Calculated properties

r2SCAN+rVV10 run on glassy In0.73Al0.13Sn0.08Ga0.06O1.54 (remark: a learned potential made the glass; this method failed its lab check; its conductivities tend to be low) finished: κAF at 600 K = 0.874 W/(m·K)
r2SCAN+rVV10 run on glassy C (2.3 g/cm3) (remark: a learned potential made the glass; this method failed its lab check; its conductivities tend to be low) finished: κAF at 600 K = 3.04 W/(m·K)
r2SCAN+rVV10 run on glassy Hf0.7Ba0.3O1.7 (remark: a learned potential made the glass; this method failed its lab check; its conductivities tend to be low) finished: κAF at 100 K = 0.338 W/(m·K), κAF at 150 K = 0.443 W/(m·K), κAF at 200 K = 0.521 W/(m·K), κAF at 250 K = 0.577 W/(m·K), κAF at 400 K = 0.665 W/(m·K), κAF at 500 K = 0.692 W/(m·K)
r2SCAN+rVV10 run on glassy Si0.65B0.35O1.825 (remark: a learned potential made the glass; this method failed its lab check; its conductivities tend to be low) finished: κAF at 100 K = 0.406 W/(m·K), κAF at 150 K = 0.557 W/(m·K), κAF at 200 K = 0.667 W/(m·K), κAF at 250 K = 0.749 W/(m·K), κAF at 400 K = 0.901 W/(m·K), κAF at 500 K = 0.960 W/(m·K)
r2SCAN+rVV10 run on glassy As0.37Te0.29Se0.34 (remark: a learned potential made the glass; this method failed its lab check; its conductivities tend to be low) finished: κAF at 100 K = 0.125 W/(m·K), κAF at 150 K = 0.131 W/(m·K), κAF at 200 K = 0.133 W/(m·K), κAF at 250 K = 0.134 W/(m·K), κAF at 400 K = 0.136 W/(m·K), κAF at 500 K = 0.136 W/(m·K)
r2SCAN+rVV10 run on glassy Al0.64Y0.36O1.5 (remark: a learned potential made the glass; this method failed its lab check; its conductivities tend to be low) finished: κAF at 100 K = 0.461 W/(m·K), κAF at 150 K = 0.672 W/(m·K), κAF at 200 K = 0.829 W/(m·K), κAF at 250 K = 0.943 W/(m·K), κAF at 400 K = 1.13 W/(m·K), κAF at 500 K = 1.19 W/(m·K)
r2SCAN+rVV10 run on glassy Si-H (23 at.% H, balance Si, 2.113 g/cm3) (remark: a learned potential made the glass; this method failed its lab check; its conductivities tend to be low) finished: κAF at 100 K = 0.358 W/(m·K), κAF at 150 K = 0.460 W/(m·K), κAF at 200 K = 0.520 W/(m·K), κAF at 250 K = 0.557 W/(m·K), κAF at 400 K = 0.606 W/(m·K), κAF at 500 K = 0.620 W/(m·K)
r2SCAN+rVV10 run on glassy Ge0.45Sb0.11Te0.15Se0.29 (remark: a learned potential made the glass; this method failed its lab check; its conductivities tend to be low) finished: κAF at 100 K = 0.166 W/(m·K), κAF at 150 K = 0.176 W/(m·K), κAF at 200 K = 0.181 W/(m·K), κAF at 250 K = 0.183 W/(m·K), κAF at 400 K = 0.185 W/(m·K), κAF at 500 K = 0.185 W/(m·K)
r2SCAN+rVV10 run on glassy As0.41Se0.59 (remark: a learned potential made the glass; this method failed its lab check; its conductivities tend to be low) finished: κAF at 100 K = 0.140 W/(m·K), κAF at 150 K = 0.150 W/(m·K), κAF at 200 K = 0.154 W/(m·K), κAF at 250 K = 0.156 W/(m·K), κAF at 400 K = 0.159 W/(m·K), κAF at 500 K = 0.160 W/(m·K)
r2SCAN+rVV10 run on amorphous Si59Al41 oxynitride with 49% N (remark: a learned potential made the glass; this method failed its lab check; its conductivities tend to be low) finished: κAF at 100 K = 0.490 W/(m·K), κAF at 150 K = 0.769 W/(m·K), κAF at 200 K = 0.980 W/(m·K), κAF at 250 K = 1.14 W/(m·K), κAF at 400 K = 1.41 W/(m·K), κAF at 500 K = 1.51 W/(m·K)
r2SCAN+rVV10 run on glassy B-Si-C-H (30 at.% Si, 21 at.% C and 7 at.% H, balance B, 2.500 g/cm3) (remark: a learned potential made the glass; this method failed its lab check; its conductivities tend to be low) finished: κAF at 600 K = 1.27 W/(m·K)
r2SCAN+rVV10 run on glassy Ge0.49Sb0.15S0.36 (remark: a learned potential made the glass; this method failed its lab check; its conductivities tend to be low) finished: κAF at 600 K = 0.228 W/(m·K)
r2SCAN+rVV10 run on glassy Ge0.22Sb0.2Te0.33Se0.25 (remark: a learned potential made the glass; this method failed its lab check; its conductivities tend to be low) finished: κAF at 100 K = 0.143 W/(m·K), κAF at 150 K = 0.150 W/(m·K), κAF at 200 K = 0.153 W/(m·K), κAF at 250 K = 0.154 W/(m·K), κAF at 400 K = 0.155 W/(m·K), κAF at 500 K = 0.156 W/(m·K)
r2SCAN+rVV10 run on amorphous C91H9 at 3.464 g/cm³ (remark: a learned potential made the glass; the glass is under strong stress; this method failed its lab check; its conductivities tend to be low) finished: κAF at 100 K = 0.475 W/(m·K), κAF at 150 K = 0.999 W/(m·K), κAF at 200 K = 1.57 W/(m·K), κAF at 250 K = 2.12 W/(m·K), κAF at 400 K = 3.39 W/(m·K), κAF at 500 K = 3.92 W/(m·K)
r2SCAN+rVV10 run on glassy Hf0.71Ta0.29O2.145 (remark: a learned potential made the glass; this method failed its lab check; its conductivities tend to be low) finished: κAF at 600 K = 0.984 W/(m·K)
r2SCAN+rVV10 run on glassy AlSiOxNy (Al:Si = 51:49, O:N = 78:22) (remark: a learned potential made the glass; this method failed its lab check; its conductivities tend to be low) finished: κAF at 100 K = 0.489 W/(m·K), κAF at 150 K = 0.749 W/(m·K), κAF at 200 K = 0.943 W/(m·K), κAF at 250 K = 1.08 W/(m·K), κAF at 400 K = 1.33 W/(m·K), κAF at 500 K = 1.41 W/(m·K)